Calculated properties

[DFT-r2SCAN] TaNi5 (space group C2/m), (100) surface, 7.6 Å film: electronic density of states near the Fermi level (within about 0.2 eV) = 1.169 states/eV per atom
[DFT-HSE06] Hf2ZrInC (space group P4/mmm), neutral H interstitial, 30-atom cell, from the pure elements (remark: doubtful: it includes the strain energy of another functional's geometry): formation enthalpy = -0.2 eV
[DFT-PBEsol] Nb2Ta9 (space group C2/m, No. 12), (1 0 0)-oriented surface, d_slab = 7.7 Å: electronic density of states near the Fermi level (within about 0.2 eV) = 1.201 states/eV per atom
[MS-PBEl] In4GaTe3Se2 (space group C2/m), neutral Ga-on-In antisite (site 1 of 2), 30-atom cell, from the pure elements (remark: doubtful: it includes the strain energy of another functional's geometry): formation enthalpy = 0.2 eV
[BEEF-vdW] ordered ZnS0.8Se0.2 (space group I-4, No. 82): effective mass of electrons = 0.16 m_0
[DFT-r2SCAN] Co3Sn4 (space group R-3m, No. 166), (10-11)-oriented surface, d_slab = 10.3 Å: E_vac − E_F = 4.4 eV
[DFT-r2SCAN] CrGaRh6 (space group P4/mmm, No. 123), neutral gallium antisite on the chromium site, 32-atom supercell, referenced to the pure elements: formation enthalpy = -0.4 eV
[PBE0] ordered CdS0.75Se0.25 (space group Cm, No. 8): calculated band gap E_g = 2.3 eV
[DFT (LDA)] HfO3Zn (space group R-3, No. 148) (remark: doubtful: it includes the strain energy of another functional's geometry): ΔE_f = -3.0 eV/atom
[r2SCAN+SOC] Ga2Sr5 (space group C2/c, No. 15), (0 0 1)-oriented surface, d_slab = 4.0 Å: E_vac − E_F = 2.5 eV
[vdW-DF2] Cu11Sb3 (space group Pm, No. 6), neutral vacant copper site (site 4 of 11), 28-atom supercell: electronic density of states near the Fermi level (within about 0.4 eV) = 0.267 states/eV per atom
[DFT-r2SCAN] Co7Ga3 (space group C2/m, No. 12) (remark: doubtful; without LO-TO splitting): highest phonon wavenumber at q = 0 (without LO–TO splitting) = 274 cm⁻¹
[PBEsol+DMFT] FeSi4As2P2 (space group P1): long-time d-shell moment in the paramagnet (maximum over sites) = 0.000 μB, largest instantaneous d-shell moment m_inst = 1.529 μB
[HISS] Fe6Ni8AlGa (space group Cmmm): total magnetic moment per atom = 1.4 μ_B/atom
[DFT-HSE06] CdZn4Se4Te (space group Imm2): calculated lowest direct band-gap energy E_dir = 1.621 eV
[HSE06@PBE] LiC2HO2 (space group P-1), (010) surface, 4.7 Å film: calculated band gap E_g = 4.4 eV